Computed values

amorphous InGaZnO4, In atom (with a share of the trapped electrons; neighbours O at 2.08, 2.18, 2.21 and 2.27 Å; nearest metal Zn at 3.02 Å; 1.75 Å from the defect) at an O vacancy (charge 0; the missing O was bonded to 3 In; nearest metals In at 1.7 Å, In at 1.8 Å, In at 2.1 Å, Zn at 3.1 Å and In at 3.2 Å); r2SCAN meta-GGA (remark: such values missed their lab check, which had only other elements; a learned potential made the glass); ¹¹⁵In NMR quadrupolar coupling parameter C_Q: 348 MHz; ηQ: 0.69